Simulation summary

According to evGW@r2SCAN, K₂CaI₄ (C2/m) has a theoretical band gap of 7.0 eV.
At the LDA level, La2TiNbGe2 (P-4m2) shows a cell volume per atom of 22 Å³ per atom.
According to r²SCAN, K4H2ClBr (P2/m) has a lowest optical-branch frequency at the BZ center (negative for an imaginary mode) of 56.52 cm-1, a ⟨ε_∞⟩ of 2.456 and a zero-frequency electronic refractive index (directional average) of 1.567.
At the LDA level, CaMg5Sb4 (P-3m1) shows a formation energy of -0.6 eV atom⁻¹.
According to CAM-B3LYP, AgBiF₄ (I4₁/amd) (+0.8% biaxial strain in the (001) plane) has a lowest optical-branch frequency at the BZ center (negative for an imaginary mode) of -38.00 cm-1.
At the AM05 level, SrPd₂SnP (I4mm) shows a theoretical band gap of 0.0 eV.
At the optB88-vdW level, Cs₂ZnCl₅ (P4/mmm) shows a cell volume per atom of 31 Å³ per atom.
At the r²SCAN level, CaAlIn (I4/mmm) shows a ρ of 3.995 g/cc, an average distance from each atom to its closest neighbor of 3.002 Å, an a-axis lattice constant of 4.380 Å, a cell length c of 15.76 Å and a mean distance between the aluminum site and the 8 closest atoms of 3.010 Å.